Computed values

r2SCAN+rVV10 gives the etch step (*O)3SiF + HBr(g) → (*O)2SiBrF + *OH (HBr breaking the Si-O back bond) on a-SiO2 with 4.1 surface OH sites per nm² (at the Si that starts bonded to F at 1.58, O at 1.60, O at 1.61 and O at 1.63 Å, whose 1.63 Å bond breaks, 1.45 nm² cell) (remark: one patch of a glass that a learned potential made; one site of one small amorphous model; the reference surface relaxed to a lower form; the surface is metastable, as it has a lower form; charges from the smooth valence density) a summed Bader partial charge of the atoms supplied by the gas (transition state) of 0.04 e and a net Bader charge on the atoms originating from the gas, with the products adsorbed of 0.01 e.
harmonic transition-state theory on rev-vdW-DF2 predicts that the reaction CH3CH2OH* → CH3CHOH* + H* on Ir(111) precovered with 1.9 hfac per nm² (1.61 nm² cell, hfac: hexafluoroacetylacetonate) (remark: this method missed its lab check on clean surfaces' barriers; the barrier may be too high, as the path starts above the reactants' lowest state) has a log10 of the forward rate constant in s⁻¹ at 200 °C of 3.7, a log10 of the forward rate constant in s⁻¹ at 300 °C of 5.4, a log10 of the forward rate constant in s⁻¹ at 400 °C of 6.6 and a lg(k_rev/s⁻¹) at 300 °C, site-normalised, unit coverages of 5.8.
ωB97M-V//ωB97X-D3(BJ) predicts that an intermediate of the gas-phase ligand exchange Ni(dmap)2 + AlH3 → NiH(dmap) + AlH2(dmap) (singlet, with both the old and the new bonds, off the path; dmap: 1-dimethylamino-2-propoxide) (remark: not checked against measurements; spin-contaminated) has a H_rel (298 K, separated reactants as zero) of -164.8 kJ/mol.
LAK + Landauer transport predicts that Cu at the [1-10]-tilt Σ3 (111) symmetric grain boundary in bcc W (interstitial, 1.44 solute atoms per nm²) (remark: the same calculation in r2SCAN missed its lab check on pure metals' clean boundaries; may not be converged) has a RA_doped − RA_clean of -0.15 fΩ m², a RA of 1.53 fΩ m², a mean electron reflection probability of 53.0 % and a conductance per area from the Landauer formula of 0.3464 ×10¹⁵ S/m².